{"formula": "Zn3BeS4", "sg": "R3m", "xc": "r2SCAN meta-GGA", "net magnetic moment [μB/atom]": 0.00}
{"formula": "KRh2As2", "sg": "I4/mmm", "xc": "r2SCAN meta-GGA", "net magnetic moment [μB/atom]": 0.00}
{"formula": "KBaBi", "sg": "Pnma", "xc": "optB88-vdW", "net magnetic moment [μB/atom]": 0.00}
{"formula": "Li2Ca6Sc4O11", "sg": "R3m", "xc": "r2SCAN meta-GGA", "remark": "the magnetic order is undecided", "net magnetic moment [μB/atom]": 0.00}